First-principles data

compound & symmetry & case & method & remark & electron affinity (EA) [eV] \\
\hline
zinc-blende SiC(1 1 0) & - & 4.6 Å film, hydrogen-capped & PBEsol & - & 2.68 \\
Si5CGe4 & R3m & (11-20) surface, 3.8 Å film & LDA & - & 4.56 \\
Hf$_3$S$_4$Se$_2$ & #8 & 2D slab, 2 layers & PBE+D3(BJ) & - & 5.13 \\
PtP$_2$SnSe$_6$ & #5 & 2D slab, 1 layer & rev-vdW-DF2 & - & 4.62 \\
SbInSeTe2 & - & neutral Te-on-Se antisite in a sheet, 35-atom cell & HSE06 & doubtful & 4.19 \\
C(0 0 1) & #206 & 6.7 Å film, hydrogen-capped & r2SCAN & - & 0.60 \\
Bi$_2$InSbTe$_6$ & #6 & 2D slab, 1 layer & PBE+D3(BJ) & doubtful & 4.73 \\
InAs & - & (110) film, about 9 Å thick, with P for the outermost As & LDA & - & 4.48 \\
pyrite-type CdS$_2$(0 0 1) & #205 & 15.7 Å film & SCAN & doubtful: the k-points may have missed a band edge, or a crossing of bands & 3.51 \\
CdCrSe$_2$(11$\bar{2}$0) & #160 & 4.2 Å film & PBEsol & - & 4.07 \\
diamond cubic Si & Fd-3m & (001) surface, 6.8 Å film, hydrogen-capped & HSE06@PBE & - & 3.30 \\
WSeTe & #186 & 2D slab, 2 layers & r²SCAN+rVV10 & doubtful & 3.22 \\